Ge4ScTe2(10-17) surface (R-3m, rhombohedral)
functional: r²SCAN
surface energy: 0.45 J m⁻²

Ba2Cr4NaP4 (I4mm, tetragonal)
functional: r²SCAN+rVV10
mean atomic volume: 20.7 A^3/atom

B2Ba2N4Sr(100) surface (Fd-3m, cubic)
functional: r²SCAN
surface energy: 0.92 J m⁻²

Hf10TaNbSi20As4 (P-1)
functional: r²SCAN
E_f: -0.60 eV/atom

Ba3Cu2In2O5Se2(001) surface (I4/mmm, tetragonal)
functional: r²SCAN
surface energy: 0.73 J m⁻²

Cd2O7Rh2 (Fd-3m, cubic)
functional: r²SCAN
largest site-resolved magnetic moment: 0.71 μB
magnetisation μ0M: 0.32 T
absolute DOS spin polarization at EF: 41 %
lowest energy among non-FM spin configurations, referenced to FM: 12 meV per magnetic atom

Ba2InN (Cmcm, orthorhombic)
functional: r²SCAN+rVV10
mean atomic volume: 29.5 A^3/atom

Ca6TiO8 (Fm-3m)
functional: r²SCAN
K0: 115 GPa